HSE06 hybrid DFT predicts that Pd(IO3)2 (palladium iodate) [No. 61] has a theoretical minimum direct energy gap of 3.02 eV.